Simulation summary

## MgCuPd2 (P4/mmm)
PBEsol results
remark: doubtful
D(E) averaged from about 0.2 eV below to about 0.2 eV above E_F: 0.299 states/eV per atom

## MnP-type PdSi (Pnma), -3.6% [001] uniaxial strain
LDA results
D(E) averaged from about 0.2 eV below to about 0.2 eV above E_F: 0.261 states/eV per atom

## L11 AuCu
r2SCAN+SOC results
D(E) averaged from about 0.2 eV below to about 0.2 eV above E_F: 0.293 states/eV per atom
mean carrier speed at the Fermi energy: 11.27 10⁵ m/s

## MoRhCu2 (P4/mmm)
HSE06 results
remark: doubtful: it relaxed to a cell whose proportions differ from the given one's by over 8%
D(E) averaged from about 0.2 eV below to about 0.2 eV above E_F: 0.836 states/eV per atom
mean carrier speed at the Fermi energy: 3.879 10⁵ m/s
elastic tensor component C11: 256.3 GPa
elastic tensor component C12: 246.3 GPa
elastic tensor component C13: 155.9 GPa
elastic tensor component C33: 194.6 GPa